Task: estimate the PBE+D3(BJ) result for In4P3Cl3 [P-1] ((001) biaxial strain, ε = +2%).
Answer: longest Cl–neighbour distance in the first coordination sphere 2.912 Å and strain along the (001) plane normal -1.160 %